Formula & Case & Functional & Remark & Ionisation potential shift relative to the clean slab (measured from the bulk valence band maximum, averaged over the two faces) [eV] \\
\hline
free-standing (111) slab of polar orthorhombic (Pca21) ZrO$_2$ with 3 cation layers & c-axis polarization, 46 Å² cell, 4 H$_2$O added to each surface, 1 H⁺ relocated from the positively poled to the negatively poled surface & one-shot HSE06 on r2SCAN+rVV10 orbitals and geometries & not checked against measurements; some molecules are loosely bound and turn easily; sensitive to the arrangement of H & -1.48 \\